Simulation summary

PET-MAD (a learned potential) predicts that a Σ13(510) grain boundary in Mo with S in hole 1 has an E_seg per defect of -2.86 eV, a grain-boundary energy γ_GB of -0.126 J m⁻² and an excess free volume of 0.469 Å.
PET-MAD (a learned potential) gives a Σ13(510) grain boundary in Cu (second structure) with substitutional C at the tight site an E_seg per defect of -0.778 eV and an excess free volume of 0.372 Å.